We ran HSE06 on ZnSiN2 in I-42d and found that its calculated band gap Eg is 4.58 eV.
We ran HSE06 on Cs2Fe4Se3S in Amm2 and found that its electronic DOS in a window of about ±0.2 eV centered on the Fermi energy is 0.253 states/eV per atom.